First-principles data

Task: estimate the r²SCAN result for an O atom (bonded to 1 In and 3 Zn; 3.65 Å from the defect) at an O vacancy holding one H (charge +1; as H on metal; the missing O was bonded to 2 In and 2 Zn; nearest metals Zn at 1.7 Å, Zn at 2.0 Å, In at 2.1 Å, In at 3.0 Å and In at 3.5 Å) in a-InGaZnO4 model prepared by cooling at 270 K/ps (remark: not checked against measurements; a learned potential made the glass; without the cell's charged background, about 0.2 eV higher per unit of positive charge; with the core hole its sign may differ).
Answer: initial-state O 1s binding-energy shift (relative to its element's mean in the defect-free film) -0.01 eV and initial-state O 1s binding-energy shift (relative to the same atom without the defect) -0.14 eV